First-principles data

[PET-MAD-S 1.6 (machine-learned potential)] NaInW2O8 [I-4] (remark: without LO-TO splitting): highest Γ-point phonon frequency = 921 cm-1
[DFT-PBE] Ga1 In2 O6 Sc1 [R3, No. 146], (0001) biaxial strain, ε = +1.5%: total energy per atom referenced to zero strain = 5.257 meV atom⁻¹, average in-plane stress (σ_xx + σ_yy)/2 (tensile > 0) = 4.833 GPa